1. anatase TiO2 (I41/amd), at a pressure of 10 GPa: DFT-LDA (remark: doubtful: it includes the strain energy of another functional's geometry) enthalpy relative to the P21/c phase 105.7 meV/atom